Task: estimate the rev-vdW-DF2 result for Rh(111) with adsorbed CCHCHCHCHCO.
Answer: shortest C–Rh bond length between adsorbate and surface 1.97 Å, shortest O–Rh bond length between adsorbate and surface 2.11 Å, r_max(C–C), adsorbate-internal bonds 1.47 Å and intra-adsorbate C–O bond length 1.28 Å

Q: What does r2SCAN+rVV10 give for the reaction Si-CH3 + HF → Si-F + CH4 of one molecule with one Si-CH3 bond in Si36N22C28H54 model of a-SiCN:H at 39 at% H (at one 1.87 Å bond picked for a low transition state, with the attacked Si bonded to 2 N and 2 C, and the leaving C to 3 H and 1 Si at angles of 110°, 111° and 113° to the bond, at the transition state) (remark: the glass is a bond-switching model; other bonds change too)?
A: The attacked-Si Bader charge is 2.92 e, the Bader effective charge of the departing C atom is -0.63 e, the AIM charge on the fluorine atom from the reactant molecule is -0.82 e and the Bader charge q(H) of the transferred atom is 0.40 e.

Q: What does r2SCAN+rVV10 give for the reaction AsH3(g) → AsH2* + H* (dissociative adsorption) at two neighbouring rebonded atoms at a step's foot (bare Si and bare Si) on clean Si(001)-2x1, rebonded SB-stepped (4.73 nm² cell) (remark: a structure isn't fully relaxed; the steps were kept buckled, though a level form with spins is lower in some methods)?
A: The ΔE_ZPE of the product state, referenced to the separated reactants is 0.07 eV.

Q: What does DD-PBE0 give for a single Cl-for-O substitution in an amorphous oxide with cation composition In:Ga:Zn = 1:1:4 (at an O site originally bonded to Zn at 1.91 Å, Zn at 1.92 Å, In at 2.08 Å, Fermi level at the conduction band minimum, against ½Cl2 and ½O2) (remark: a learned potential made the glass; not checked against measurements; one site in one model; includes a lasting rearrangement of the glass)?
A: The formation energy at charge -1 is 1.74 eV.

Q: What does r²SCAN give for Si-substituted wurtzite Al0.67Sc0.33N (cation-site fraction 12.5%) with compensating cation vacancies (cation-site fraction 4.17%) (stress-free, one quasi-random Al24Sc16Si6N48 cell) (remark: the same calculation in r2SCAN+rVV10 missed its lab check)?
A: The electromechanical coupling factor kt² is 14.6 %.

Task: estimate the PBE0-D3(BJ)//ωB97X-D3(BJ) result for gaseous C2F5COF (name: pentafluoropropionyl fluoride) (remark: this method's mean absolute error is over its lab check's limit).
Answer: EA_ad 0.74 eV

Q: What does PBEsol on r2SCAN geometries give for Cr on Ir's site at the intrinsic stacking fault on (111) in Ir (Fm-3m) (remark: not checked against measurements; this method finds another magnetic state)?
A: The segregation energy at the site closest to the fault plane (negative = bound) is -0.213 eV.

Q: What does transition-state theory on r2SCAN+rVV10 give for the reaction O-H* + HfCp2Cl2 → O-Hf(C5H5)2Cl* + HCl (HfCp2Cl2 = dichlorobis(cyclopentadienyl)hafnium) at a full inhibitor layer of (dimethylamino)trimethylsilane (bound by SiMe3(NMe2) + H* → SiC3H9* + C2H7N; 2.8 per nm²), less one molecule per cell, on amorphous SiO2 surface bearing 4.1 OH groups per nm² (1.45 nm² cell, gas at 10 Pa) (remark: not checked against measurements; one patch of a glass that a learned potential made; the slab has a lower form; with estimated vibrations)?
A: The log10 of the site-normalised net rate (s⁻¹) at 150 °C, parallel reactions not considered is -10.4, the log10 of the site-normalised net rate (s⁻¹) at 250 °C, parallel reactions not considered is -8.5 and the log10 of the site-normalised net rate (s⁻¹) at 350 °C, parallel reactions not considered is -7.4.

Q: What does HSE give for N on O's site in amorphous In-Zn oxide (In:Zn = 1:5) (mean over 3 sites with 2 In + 2 Zn around the replaced O) (remark: a learned potential made the glass; not checked against measurements, and a related check on crystals missed)?
A: The charge-state transition level (+1/−1) referenced to the VBM is 1.48 eV.

Q: What does optB88-vdW//r2SCAN+rVV10 give for the reaction MoCp2H2 → MoH(C5H5)2* + H* (MoCp2H2 = bis(cyclopentadienyl)dihydridomolybdenum) at a full inhibitor layer of (dimethylamino)trimethylsilane (bound by SiMe3(NMe2) → SiC5H14N* + ½ H2; 2.0 per nm²), less one molecule per cell, on clean W(110) (1.48 nm² cell) (remark: not checked against measurements; from a constrained structure, not a true saddle)?
A: The TS energy relative to separated reactants is -3.50 eV, the reaction barrier from the adsorbed state is 0.25 eV and the transition-state destabilization by the inhibitor (positive if raised), inhibited minus uninhibited surface at their respective best sites is 0.77 eV.

Q: What does PBE0-D3(BJ)//ωB97X-D3(BJ) give for the gas-phase reaction Si(CH3)3(OCH3) + Si(NH2)4 → Si(CH3)3(NHSi(NH2)3) + CH3OH (second reactant: a molecular model of an amino group; surface modeled: silicon nitride) (remark: not checked against measurements)?
A: The enthalpy of the singlet transition state relative to the separated reactants at 298 K is 122.7 kJ mol⁻¹.

Task: estimate the r²SCAN result for the aluminum nitride AlN (P63mc) (wurtzite structure, in tension along [0001], other stresses relaxed).
Answer: strain energy at 1% tensile strain 1.1 meV per atom, strain energy at 2.5% tensile strain 7.1 meV per atom, strain energy at 5% tensile strain 28.8 meV per atom, strain energy at 7.5% tensile strain 64.5 meV per atom, strain energy at 10% tensile strain 112.9 meV per atom and strain energy at 12.5% tensile strain 171.6 meV per atom

Q: What does r2SCAN+rVV10 give for a polar o-phase (Pca21) HfO2 (110) film with 10 layers of metal ions and vacuum on both sides (polar axis c, bare) (remark: the same calculation in HSE06 missed its lab check; the k-mesh can miss a band edge)?
A: The ionisation potential from the bulk valence band maximum averaged over the two faces is 6.25 eV.

Q: What does r2SCAN+rVV10 give for a polar o-phase (Pca21) Hf0.5Zr0.5O2 (100) film with 3 layers of metal ions and vacuum on both sides (polar axis c, Hf and Zr in alternate planes, bare, faces named by its polarization as cut) (remark: not checked against measurements; the film left that phase as it relaxed, and what it became depends on the search)?
A: The excess stress per surface in the direction of the 5.04 Å cell edge (positive values tensile) is 0.70 N/m, the surface excess stress per side of the slab, at right angles to the 5.04 Å cell axis (negative if compressive) is 0.81 N/m and the absolute excess shear stress per surface along the 5.04 Å lattice vector is 0.22 N/m.

Task: estimate the r2SCAN-D4/SMD//B3LYP-D4 result for the scission of the Si-N bond of Si(NH2)2(OH)-N(SiH3)2 (a Si3N4 model cluster) by HF2⁻ in aqueous solution (3 further explicit waters, etchant at 1 mol/L, associative path) (remark: this method missed its lab check; the change with temperature is unreliable; probably overstates the barrier, as another protonated group would leave first; ωB97M-V's Si-N barriers are far below those from measured etch rates).
Answer: log10 of the Eyring rate constant per bond (s⁻¹) at 80 °C and 1 M etchant 4.7

Task: estimate the harmonic transition-state theory on optB88-vdW//rev-vdW-DF2 result for the reaction Ru(CH3NC(CH2)NCH3)(Me-amd)* → Ru(Me-amd)* + CH3NC(CH2)NCH3* on Ru(10-11) (Me-amd: N,N'-dimethylacetamidinate) (remark: the same calculation in rev-vdW-DF2 missed its lab check on barriers; no saddle was found on the path).
Answer: log10 of the forward rate constant in s⁻¹ at 200 °C -4.7, log10 of the forward rate constant in s⁻¹ at 300 °C -1.3, log10 of the forward rate constant in s⁻¹ at 400 °C 1.2 and common logarithm of the rate constant of the back reaction in s⁻¹ per site, at 300 °C and unit coverages 0.4

Task: estimate the HSE result for an O vacancy with added Cl near the interface of amorphous HfO2 on amorphous InGa3Zn2O8 (0.7 Å into the amorphous InGa3Zn2O8 from interface 1) (remark: one site in one model).
Answer: net spin moment, q = +1 0.00 Bohr magnetons, shortest bond length of the Cl atom, to Zn, charge state +1 2.266 Å and Q(Cl) from IAO analysis, charge state +1 -0.40 e

Task: estimate the LAK on r2SCAN geometries result for an O atom (bonded to 2 Ga and 1 Zn at 1.87 to 1.99 Å) in amorphous InGaZnO_x (In/Ga/Zn molar ratio 2/3/1) (defect-free, quenched sample 2) (remark: such values missed their lab check; a learned potential made the glass).
Answer: ¹⁷O C_Q -2.51 MHz

Task: estimate the r2SCAN+rVV10 result for polar orthorhombic (Pca21) Hf0.5Zr0.5O2 with Si on 6.25% of the cation sites (clamped to the polar phase's (001) plane at -2% biaxial strain, in its own lowest orientation, one quasi-random Hf15Zr15Si2O64 cell) (remark: not checked against measurements).
Answer: shortest lattice parameter of the pseudocubic cell 4.922 Å, intermediate edge length of the pseudocubic cell 5.096 Å and longest pseudocubic lattice parameter 5.188 Å

Q: What does HSE06+rVV10 on r2SCAN+rVV10 geometries give for a single Zn atom on freestanding graphene with a double vacancy (remark: the same calculation in r2SCAN+rVV10 missed its lab check)?
A: The binding strength at the deepest site, measured from the isolated atom (positive if bound) is 2.90 eV, the energy at the top of the pass-through barrier, relative to the atom far from the sheet is 0.28 eV, the energy at the global minimum site vs. adatom on the pristine sheet is -2.75 eV and the energy relative to an adatom on the pristine sheet at the transition state for passing through is 0.44 eV.

Task: estimate the r2SCAN+rVV10 result for wurtzite GaN with Zn on 16.7% of the cation sites and Zr on 16.7% of the cation sites (stress-free, one quasi-random Ga32Zn8Zr8N48 cell, single domain) (remark: this method missed its lab check).
Answer: piezoelectric coefficient d33 10.0 pm/V, piezoelectric coefficient d31 -3.9 pm/V, piezoelectric coefficient d15 -3.9 pm/V and d33,f with in-plane substrate clamping, along c 6.62 pm/V

Q: What does rev-vdW-DF2 give for the reaction CoCl2* → CoCl* + Cl* on Al/Co-terminated CoAl(110) (remark: this method missed its lab check; it probably has a faster way to split; no saddle was found on the path)?
A: The activation energy along the proposed path, from the adsorbed reactant is 0.06 eV and the maximum energy along the proposed reaction path, relative to the gas-phase reactant is -2.99 eV.

Task: estimate the r2SCAN+rVV10 result for polar orthorhombic (Pca21) HfO2 with Se on 6.25% of the anion sites (stress-free, Hf32O60Se4 cell, uniform polarization reversal with oxygen crossing the cation planes, through Pbcm).
Answer: average anion displacement during polarization switching, measured against the cations 0.525 Å and effective charge of an anion over its travel -2.07 e

Q: What does r2SCAN+rVV10//rev-vdW-DF2 give for an adlayer of NH2 on Mo(111) (1.2 nm² cell)?
A: The E_form per adsorbate (mean, 0.8 nm⁻², reference states NH3(g), H2(g)) is -1.33 eV, the E_form per adsorbate (mean, 3.3 nm⁻², reference states NH3(g), H2(g)) is -1.33 eV, the E_form per adsorbate (mean, 5.8 nm⁻², reference states NH3(g), H2(g)) is -1.30 eV, the E_form per adsorbate (mean, 7.5 nm⁻², reference states NH3(g), H2(g)) is -1.24 eV, the E_form per adsorbate (mean, 9.2 nm⁻², reference states NH3(g), H2(g)) is -1.12 eV and the E_form per adsorbate (mean, 11.6 nm⁻², reference states NH3(g), H2(g)) is -0.91 eV.